Within HSE06 ΔSCF, an O atom (bonded to 1 Hf at 2.05 Å and 2 In at 2.10 to 2.13 Å; at the interface) in a stack of HfO2 on In-terminated InAs(001) (remark: atoms' shifts narrowly missed their lab check; one small model of the interface) is found to have a core-level O 1s binding-energy shift (relative to the mean line inside the amorphous HfO2) of -0.48 eV.

An O atom (bonded to 2 Si at 1.63 to 1.65 Å with an angle of 129°; 1.6 Å from the defect's centre; 0.4 Å into the amorphous SiO2 from the interface) at a regular Si-Si bond with added 2 H (charge 0; 0.6 Å into the Si from the interface) in a stack of model 3 of the SiO<sub>2</sub>/Si(001) interface was studied in HSE06 ΔSCF (remark: atoms' shifts narrowly missed their lab check; one small model of the interface; atoms move off their sites; a lower structure may be missing), where its core-level O 1s binding-energy shift (relative to the same atom without the defect) equals -0.02 eV.